{"formula": "rhombohedral ZrPd₄AuZn₂", "sg": "R3̄m, No. 166", "xc": "DFT (LDA)", "density of states within about 0.2 eV of the Fermi level [states/eV per atom]": 0.553}
{"formula": "rhombohedral BiSb (bismuth antimonide)", "sg": "R3m, No. 160", "case": "(112̄0)-plane biaxial strain: +4.5%", "xc": "DFT-PBEsol", "lattice constant a [Å]": 4.557, "lattice constant c [Å]": 11.88, "density [g/cm³]": 8.000, "mean distance to the nearest neighbour [Å]": 3.014, "shortest distance from Sb to its first shell of neighbours [Å]": 3.014, "longest distance from Sb to its first shell of neighbours [Å]": 3.652, "expt.": "unstrained BiSb (R-3m): density = 8.392 g/cm³ (284.15 K, specific gravity of Bi-Sb alloy)"}